Computed values

- ZnScInSnO6 [R3, #146]: DFT-r2SCAN shear modulus 78 GPa, E 205 GPa
- NbMnFe2Sn8 [P422]: r2SCAN+rVV10 shear modulus 47 GPa, E 119 GPa
- LaY2N3 [P61]: DFT-r2SCAN shear modulus 35 GPa, E 96 GPa
- ScCo3B2 [P6/mmm, #191]: DFT-PBEsol shear modulus 142 GPa, E 357 GPa
- Y8As9S7 [Pm, #6]: DFT-r2SCAN shear modulus 53 GPa, E 131 GPa
- Mg9NiAg6 [Pm-3m, #221]: DFT-r2SCAN shear modulus 28 GPa, E 75 GPa
- LaAl3C3 [R3m, #160]: DFT-r2SCAN shear modulus 106 GPa, E 256 GPa
- Zr3Pd2N2 [R-3m, #166]: DFT-PBEsol shear modulus 54 GPa, E 149 GPa
- KY2ThSb2Te2 [P63/mmc, #194]: r2SCAN+rVV10 shear modulus 26 GPa, E 66 GPa
- LaSmYMgO5Cl [P21/c, #14]: DFT-r2SCAN shear modulus 51 GPa, E 129 GPa
- BaMn4FeGe2Sb [P4/mmm, #123]: DFT-r2SCAN shear modulus 37 GPa, E 93 GPa
- TlB3O5 [C2/c, #15]: DFT-r2SCAN shear modulus 45 GPa, E 111 GPa
- Ce15BiO32 [Im-3m, #229]: DFT-r2SCAN shear modulus 75 GPa, E 200 GPa
- alpha-NiMoO4 [C2/m, #12]: r2SCAN+U shear modulus 52 GPa, E 138 GPa
- Ni6GaGe2Sb [Cmcm]: DFT-r2SCAN shear modulus 53 GPa, E 142 GPa
- CaZr4Al2C3 [P-3m1, #164]: DFT-r2SCAN shear modulus 79 GPa, E 194 GPa
- Cu4Sn3Sb [P63/mmc]: r2SCAN+rVV10 shear modulus 39 GPa, E 103 GPa
- InGa2Sb3 [Cc, #9]: r2SCAN+rVV10 shear modulus 30 GPa, E 75 GPa
- CoAl3O6 [R-3c, #167]: r2SCAN+U shear modulus 166 GPa, E 411 GPa
- La6Ti4TcSb6SiO36 [P3, #143]: DFT-r2SCAN shear modulus 57 GPa, E 152 GPa
- Zr4As2O13 [C2, #5]: DFT-r2SCAN shear modulus 35 GPa, E 89 GPa
- Zr32N43 [P-1]: DFT-r2SCAN shear modulus 112 GPa, E 280 GPa
- Zr9Ta7N24 [R3, #146]: DFT-r2SCAN shear modulus 111 GPa, E 291 GPa
- KTa2MoSi6N12 [P-62m, #189]: DFT-r2SCAN shear modulus 59 GPa, E 151 GPa